We ran DFT-PBEsol on ZnCd₂Se₂Te (space group P3m1, trigonal) and found that its calculated band gap E_g is 0.51 eV.
When La4S2TeSeH4 (space group C2/m) (-0.75% biaxial strain in the (010) plane) is calculated with DFT-r2SCAN (remark: without LO-TO splitting), the top zone-centre optical mode is 1078 1/cm.